Compound & Space group & Case & Theory & Calculated energy band gap [eV] \\
\hline
SnSiO4 & Cmmm & +2% biaxial strain in the (010) plane & HSE06 hybrid DFT & 3.57 \\
In$_{2}$Al$_{3}$P$_{5}$ & R3m & - & GW (G₀W₀@r2SCAN) & 2.05 \\